Calculated properties

1. Ru solute at the Σ9 (114)[1-10] STGB in fcc Ir, dopant on Ir site, 0.8 dopant atoms/nm²: r2SCAN meta-GGA (remark: a lower structure may exist; the solute's site lies off the boundary plane) shortest Ru–Ir interatomic distance 2.68 Å, ruthenium solute charge by Bader partitioning 0.39 e, change in grain boundary normal expansion with respect to the clean boundary 0.00 Å